{"compound": "TiF₄ adsorbed on the clean m-ZrO₂(1̄11) surface", "system": "molecularly adsorbed at 0.75 per nm²", "method": "r2SCAN+rVV10", "shortest adsorbate–surface F–Zr distance [Å]": 2.15, "shortest adsorbate–surface Ti–O distance [Å]": 1.82, "largest Ti-F bond length change upon adsorption [Å]": 0.297}